DFT results

At the PET-MAD-S 1.6 (machine-learned potential) level, Sb2O5 (space group No. 14) (-1.6% biaxial strain in the (100) plane) shows an energy relative to the unstrained structure of 6.399 meV/atom and a mean biaxial stress (tension positive) of -5.613 GPa.
At the PET-MAD-S 1.6 (machine-learned potential) level, AuHgSn8 (space group No. 21) (-0.8% uniaxial strain along [100]) shows an energy relative to the unstrained structure of 0.208 meV/atom and a uniaxial normal stress (compression negative) of -0.314 GPa.
According to DFT (r2SCAN), ordered Cd0.5Hg0.5Se0.5Te0.5 (space group No. 156) (-1.5% uniaxial strain along [0001]) has an energy relative to the unstrained structure of 1.333 meV/atom and a uniaxial normal stress (compression negative) of -0.830 GPa.
According to DFT (LDA), SrCaHf2O6 (space group I-42m) (-3.6% biaxial strain in the (001) plane) has an energy relative to the unstrained structure of 37.17 meV/atom and a mean biaxial stress (tension positive) of -13.73 GPa.
At the rigid-ion Morse (force field) level, ilmenite-type MnSnO3 (space group No. 148) (-2.25% biaxial strain in the (0001) plane, other dimensions held) shows an energy relative to the unstrained structure of 14.88 meV/atom and a mean biaxial stress (tension positive) of -9.139 GPa.
According to PET-OMat-S (machine-learned potential), Ta5V2C6Si (space group No. 160) (+3% biaxial strain in the (0001) plane, other dimensions held) has an energy relative to the unstrained structure of 36.11 meV/atom and a mean biaxial stress (tension positive) of 15.70 GPa.
According to GFN1-xTB (tight binding), ordered In0.4Ga0.4Al0.2As (space group No. 8) (+1.5% uniaxial strain along [001], other dimensions held) (remark: doubtful: the reference from which the result counts may be unsound) has an energy relative to the unstrained structure of -4.279 meV/atom.
At the CHGNet 0.3.0 (machine-learned potential) level, Pb6S5Se (space group No. 164) (+1.5% biaxial strain in the (0001) plane) shows an energy relative to the unstrained structure of 1.059 meV/atom and a mean biaxial stress (tension positive) of 0.387 GPa.
According to DFT (r2SCAN), polar orthorhombic ZrO2 (+1.2% uniaxial strain along [100]) has an energy relative to the unstrained structure of 1.373 meV/atom and a uniaxial normal stress (compression negative) of 3.436 GPa.
According to MACE-MPA-0 (machine-learned potential), Na3AlCSe (space group No. 46) (+2% biaxial strain in the (001) plane, other dimensions held) has an energy relative to the unstrained structure of 2.977 meV/atom and a mean biaxial stress (tension positive) of 1.005 GPa.
At the DFT (r2SCAN) level, TiSi2C3 (space group No. 119) (+2% biaxial strain in the (001) plane, other dimensions held) shows an energy relative to the unstrained structure of 12.66 meV/atom and a mean biaxial stress (tension positive) of 8.651 GPa.
At the SevenNet-l3i5 (machine-learned potential) level, InPO4 (space group No. 152) (+4.5% shear strain between [1-100] and [11-20]) shows an energy relative to the unstrained structure of 0.896 meV/atom and a shearing stress of 0.432 GPa.
At the MACE-MPA-0 (machine-learned potential) level, SrCu2O2 (space group I41/amd) (-1.6% biaxial strain in the (001) plane) shows an energy relative to the unstrained structure of 2.160 meV/atom and a mean biaxial stress (tension positive) of -1.476 GPa.
At the DFT-PBE level, InSc3O6 (space group No. 8) (+2.4% biaxial strain in the (010) plane) shows an energy relative to the unstrained structure of 12.18 meV/atom and a mean biaxial stress (tension positive) of 6.604 GPa.
At the PET-OMAD-S (machine-learned potential) level, Pd3PtAl3Ge (space group No. 146) (+1.6% biaxial strain in the (0001) plane, other dimensions held) shows an energy relative to the unstrained structure of 7.586 meV/atom and a mean biaxial stress (tension positive) of 5.055 GPa.
According to DFT-PBE, ordered Sn0.25Si0.25Ge0.5 (space group No. 156) (+1.2% uniaxial strain along [1-100]) has an energy relative to the unstrained structure of 1.070 meV/atom and a uniaxial normal stress (compression negative) of 1.146 GPa.
At the PET-MAD-S 1.6 (machine-learned potential) level, PbAlS2F (space group No. 123) (+6.75% shear strain between [001] and [100]) shows an energy relative to the unstrained structure of 14.59 meV/atom and a shearing stress of 3.970 GPa.
At the EAM (force field) level, Ta2W2Mo3 (space group C2/m) (-1.6% biaxial strain in the (001) plane) shows an energy relative to the unstrained structure of 11.61 meV/atom and a mean biaxial stress (tension positive) of -7.184 GPa.
At the Stillinger-Weber (force field) level, greenockite (CdS) (-1% uniaxial strain along [11-20]) shows an energy relative to the unstrained structure of 0.827 meV/atom and a uniaxial normal stress (compression negative) of -1.070 GPa.
According to DFT-PBE, TaMo6 (space group No. 69) (+2% uniaxial strain along [010]) (remark: doubtful) has an energy relative to the unstrained structure of 5.440 meV/atom.
At the PET-OMat-S (machine-learned potential) level, B3 ZnO (+3% biaxial strain in the (111) plane) shows an energy relative to the unstrained structure of 15.80 meV/atom and a mean biaxial stress (tension positive) of 6.679 GPa.
At the DFT-PBE level, a nanosheet of In6Se5S (-1% biaxial strain in its plane) shows an energy relative to the unstrained structure of 1.532 meV/atom and an average in-plane stress σ2D (+ tensile, − compressive) of -0.674 N/m.
According to PET-OMat-S (machine-learned potential), ordered Ge0.5Si0.5O2 (space group No. 113) (+1.2% biaxial strain in the (001) plane) has an energy relative to the unstrained structure of 2.696 meV/atom and a mean biaxial stress (tension positive) of 3.947 GPa.
At the CHGNet 0.3.0 (machine-learned potential) level, NiCu3 (space group No. 166) (+1% biaxial strain in the (0001) plane, other dimensions held) shows an energy relative to the unstrained structure of 2.764 meV/atom and a mean biaxial stress (tension positive) of 3.709 GPa.
According to SevenNet-0 (machine-learned potential), Sr2HfFeO6 (space group Fm-3m) (+1.6% biaxial strain in the (001) plane, other dimensions held) has an energy relative to the unstrained structure of 4.304 meV/atom and a mean biaxial stress (tension positive) of 3.455 GPa.
At the MEAM (force field) level, wurtzite AlN (+1% uniaxial strain along [0001]) shows an energy relative to the unstrained structure of 0.794 meV/atom and a uniaxial normal stress (compression negative) of 2.468 GPa.
At the Tersoff (force field) level, ordered Ge0.9Si0.1 (space group No. 160) (-3.6% biaxial strain in the (0001) plane) shows an energy relative to the unstrained structure of 36.24 meV/atom and a mean biaxial stress (tension positive) of -7.563 GPa.
According to GFN1-xTB (tight binding), ordered Si0.5Sn0.5 (space group No. 156) (+2% biaxial strain in the (11-20) plane, other dimensions held) has an energy relative to the unstrained structure of 8.203 meV/atom and a mean biaxial stress (tension positive) of 2.383 GPa.
According to optB88-vdW, Ba2BiTaO6 (space group R-3) (+1% uniaxial strain along [0001]) has an energy relative to the unstrained structure of 0.684 meV/atom and a uniaxial normal stress (compression negative) of 1.318 GPa.
At the PET-MAD-S 1.6 (machine-learned potential) level, MoB4 (space group No. 71) (+2% biaxial strain in the (001) plane) shows an energy relative to the unstrained structure of 12.59 meV/atom and a mean biaxial stress (tension positive) of 11.47 GPa.
According to MACE-MPA-0 (machine-learned potential), shandite-type Co3Sn2S2 (+1% biaxial strain in the (0001) plane) has an energy relative to the unstrained structure of 2.029 meV/atom and a mean biaxial stress (tension positive) of 2.033 GPa.
According to DFT-PBEsol, ordered Ge0.1Si0.9 (space group No. 8) (+2% uniaxial strain along [010]) has an energy relative to the unstrained structure of 3.884 meV/atom and a uniaxial normal stress (compression negative) of 3.027 GPa.